Computed values

* M-phase (P21/c) ZrO<sub>2</sub> (-101) film with 8 layers of metal ions and vacuum on both sides, 2 Cl in place of one O, substitution density 1 per 35 Å² on each surface: r2SCAN+rVV10 (remark: not checked against measurements) average bond length d of surface Cl atoms with 1 cation neighbor 2.38 Å, mean QTAIM charge of surface chlorine bonded to 1 cation -0.62 e, mean surface M–(μ_2-Cl) bond distance 2.61 Å, mean Bader charge of 2-coordinate chlorine at the surface -0.67 e, mean surface M–(μ_3-O) bond distance 2.10 Å, mean Bader charge of 3-coordinate oxygen at the surface -1.30 e